formula; symmetry; system; functional; result
tetragonal aluminum tantalum carbide (Al4TaC5); I4/m; -; HISS; density of states within about 0.2 eV of the Fermi level 0.382 states/eV per atom
hexagonal molybdenum aluminum nitride (Mo2AlN); P63/mmc; under biaxial strain of +2% in the (11-20) plane; WC; density of states within about 0.2 eV of the Fermi level 0.650 states/eV per atom
tetragonal Y-Co-Ga compound YCoGa5; P4/mmm; at the lattice parameters of UCoGa5; HSE06 hybrid DFT; density of states within about 0.2 eV of the Fermi level 0.232 states/eV per atom
tetragonal niobium cobalt silicide (NbCo3Si2); P4/mmm; -; WC; "density of states within about 0.2 eV of the Fermi level 0.644 states/eV per atom; spin polarisation near the Fermi level 1.45 %; largest spin moment on one atom 0.332 μB"
LiMgPdSn-type CrFeCoGe; -; under biaxial strain of -1.6% in the (001) plane; GGA-PBEsol; "density of states within about 0.2 eV of the Fermi level 0.748 states/eV per atom; mean Fermi velocity 1.316 10⁵ m/s; spin polarisation near the Fermi level 97.97 %; largest spin moment on one atom 1.686 μB; magnetocrystalline anisotropy (positive for an easy axis) 0.026 meV/atom; magnetocrystalline anisotropy per volume (positive for an easy axis) 0.370 MJ/m³"
Hf4TiBN4; I4/m; -; vdW-DF2; density of states within about 0.2 eV of the Fermi level 0.309 states/eV per atom
cubic Ta-Ni compound TaNi3; Pm-3m; at the lattice parameters of TaRh3; WC; "density of states within about 0.2 eV of the Fermi level 2.272 states/eV per atom; mean Fermi velocity 1.073 10⁵ m/s; largest spin moment on one atom 0.000 μB"
monoclinic tantalum tin sulfide (TaSn2S6); C2/m; -; LDA (VWN); density of states within about 0.2 eV of the Fermi level 0.196 states/eV per atom